{"compound": "SrCF", "space_group": "C2/m, No. 12", "method": "LDA", "Debye temperature (elastic) [K]": 324.7}
{"compound": "TaNb2Si6", "space_group": "C222", "method": "r2SCAN", "Debye temperature (elastic) [K]": 636.5}